First-principles data

Within rev-vdW-DF2, Rh(C2H4)2(acac)(a) → Rh(C2H4)2(a) + acac(a) on rhodium(100) (acac: acetylacetonate) (remark: this method missed its lab check; DFT didn't follow the whole path) is found to have an intrinsic activation energy of the surface step, from the adsorbed reactant of 0.79 eV and a transition-state energy referenced to the vapour-phase reactant of -2.25 eV.